We ran DFT-PBEsol on K2ThSnSe4 (space group No. 10) and found that its direction-averaged optical dielectric constant is 6.876 and its directionally averaged long-wavelength refractive index is 2.622.
We ran AM05 on TeSeO6 (space group R-3) (+2.4% uniaxial strain along [0001]) (remark: doubtful) and found that its direction-averaged optical dielectric constant is 6.204 and its directionally averaged long-wavelength refractive index is 2.491.